Within ωB97X-D3(BJ), the gas-phase formation of Nb(CH3)Cl4 and In(CH3)2Cl from NbCl5 and In(CH3)3 via ligand exchange is found to have a ΔS of reaction at 1 bar and 298 K of 5.0 J/(mol K) and a ΔZPE_rxn of 3.2 kJ/mol.
the bimolecular gas-phase abstraction step F + Ga(CH3)3 → Ga(CH2)(CH3)2 + HF was studied in ωB97X-D3(BJ), where its ΔS of reaction at 1 bar and 298 K equals 22.2 J/(mol K) and its ΔZPE_rxn equals -8.6 kJ/mol.
Within ωB97X-D3(BJ), the gas-phase reaction CrO2Cl2 + HI → CrO2ClI + HCl is found to have a ΔS of reaction at 1 bar and 298 K of 5.9 J/(mol K) and a ΔZPE_rxn of 1.7 kJ/mol.
Within ωB97X-D3(BJ), the gas-phase protolysis RhF6 + HI → RhF5I + HF (remark: spin-contaminated; a ground state's spin is unsure) is found to have a ΔS of reaction at 1 bar and 298 K of 16.3 J/(mol K).